Calculations on tetragonal Ti₄IrCu intermetallic (P4/mmm, No. 123) with PET-OMat-S (machine-learned potential) yield a shear modulus (Hill average) of 68.28 GPa, a Young's modulus (Hill average) of 176.5 GPa, an elastic constant C11 of 234.5 GPa, an elastic constant C12 of 92.23 GPa, an elastic constant C13 of 117.0 GPa and an elastic constant C33 of 165.8 GPa.
With GFN1-xTB (tight binding), we obtain for tetragonal TaW₇ intermetallic (P4/mmm, No. 123) a shear modulus (Hill average) of 156.1 GPa, a Young's modulus (Hill average) of 403.1 GPa, an elastic constant C11 of 562.7 GPa, an elastic constant C12 of 151.4 GPa, an elastic constant C13 of 251.9 GPa and an elastic constant C33 of 462.3 GPa.
Calculations on cubic Nb₃Co intermetallic (Pm-3n, No. 223) with MACE-MPA-0 (machine-learned potential) yield a shear modulus (Hill average) of 67.80 GPa, a Young's modulus (Hill average) of 183.3 GPa, an elastic constant C11 of 361.7 GPa, an elastic constant C12 of 128.3 GPa, an elastic constant C44 of 46.36 GPa and a Poisson's ratio (Hill average) of 0.352.
Calculations on rhombohedral Cd₂Li₂PSb (R3m, No. 160) with DFT-PBEsol yield a shear modulus (Hill average) of 28.64 GPa, a Young's modulus (Hill average) of 72.06 GPa, an elastic constant C11 of 86.74 GPa, an elastic constant C12 of 32.78 GPa, an elastic constant C13 of 27.37 GPa and an elastic constant C33 of 98.78 GPa.
With MACE-MPA-0 (machine-learned potential), we obtain for orthorhombic S₃TeZr₄ (Pmm2, No. 25) a shear modulus (Hill average) of 71.94 GPa, a Young's modulus (Hill average) of 184.2 GPa, a highest zone-centre vibration of the computed cell of 341.8 cm⁻¹, a Poisson's ratio (Hill average) of 0.280, a longitudinal speed of sound in a polycrystal of 6.137 km/s and a transverse speed of sound in a polycrystal of 3.390 km/s.
With SevenNet-0 (machine-learned potential), we obtain for monoclinic AlIn₃Sb₂Te₆ (C2/m, No. 12) a shear modulus (Hill average) of 14.35 GPa, a Young's modulus (Hill average) of 37.14 GPa, a highest zone-centre vibration of the computed cell of 189.8 cm⁻¹, an energy of mixing from InSbTe2 and InAlTe2 in the R-3m structure of 2.857 meV/atom, a Poisson's ratio (Hill average) of 0.294 and a longitudinal speed of sound in a polycrystal of 2.889 km/s.
With PET-OMat-S (machine-learned potential), we obtain for In2Ga2PSbAs2 (Pm) a shear modulus (Hill average) of 29.02 GPa, a Young's modulus (Hill average) of 73.37 GPa, a Poisson's ratio (Hill average) of 0.264, a Vickers hardness (empirical estimate) of 4.382 GPa, a longitudinal speed of sound in a polycrystal of 4.218 km/s and a transverse speed of sound in a polycrystal of 2.388 km/s.
Calculations on Mg4IrAgGe2 (P-6m2) with MACE-MPA-0 (machine-learned potential) yield a shear modulus (Hill average) of 32.94 GPa, a Young's modulus (Hill average) of 85.83 GPa, an elastic constant C11 of 131.2 GPa, an elastic constant C12 of 83.95 GPa, an elastic constant C13 of 25.64 GPa and an elastic constant C33 of 130.0 GPa.